DFT results

At the r²SCAN level, fluorite-type RaF2 shows a calculated band gap of 6.61 eV.
At the r²SCAN level, the monoclinic Ge2Si5C (010) surface (Cm) (5.5 Å slab) (remark: doubtful: the cells may differ in a second way, such as a distortion that only some of them made, so their differences needn't come from the stated change) shows a calculated band gap of 0.29 eV.
According to r²SCAN, the tetragonal Ba4AsP (101) surface (P4/mmm) (8.8 Å slab) (remark: doubtful: the gap is so narrow that the bands may be crossed or inverted) has a calculated band gap of 0.09 eV.
At the rev-vdW-DF2 level, YPd2ZnGa2 (P-3m1) shows a calculated band gap of 0.00 eV.
According to r2SCAN0, triclinic CdZnAs2O7 (P1) has a calculated band gap of 4.96 eV.
At the GGA-PBEsol level, a slab cut parallel to the (110) plane of GaInYLa (around 8 angstroms thick, outermost indium swapped out for thallium) shows a calculated band gap of 0.00 eV.
According to rev-vdW-DF2, trigonal PtRbCsC2 (P3m1) has a calculated band gap of 1.17 eV.
According to HSE, the orthorhombic AlRu2La2 (100) surface (Immm) (4.0 Å slab) has a calculated band gap of 0.00 eV.
According to HSE03, tetragonal InPt2La2 (P4/mbm) has a calculated band gap of 0.00 eV.
At the r2SCAN+SOC level, RhPt2 (I41/amd) shows a calculated band gap of 0.00 eV.
According to optB88-vdW, the tetragonal Ti4N5 (100) surface (I4/m) (6.6 Å slab) has a calculated band gap of 0.00 eV.
At the GGA-PBEsol level, tetragonal AlNi6Ta (P4/mmm) shows a calculated band gap of 0.00 eV.